Simulation summary

Q: What does G0W0@HSE06 give for F4MnRb2 in I4/mmm, #139 (start: HSE06)?
A: The G0W0 quasiparticle band gap with an HSE06 starting point is 7.33 eV, the smallest direct QP gap between same-spin bands from one-shot GW on HSE06 is 7.42 eV, the CBM exchange splitting (G0W0, HSE06 starting point) is 0.00 eV and the energy separation between spin-up and spin-down valence band maxima from one-shot GW on HSE06 is 0.00 eV.

Task: estimate the G0W0@HSE06 result for LiNiO4Sn in Imma, #74 (start: HSE06).
Answer: G0W0 quasiparticle band gap with an HSE06 starting point 2.58 eV, smallest direct QP gap between same-spin bands from one-shot GW on HSE06 2.90 eV, CBM exchange splitting (G0W0, HSE06 starting point) 0.85 eV and energy separation between spin-up and spin-down valence band maxima from one-shot GW on HSE06 0.74 eV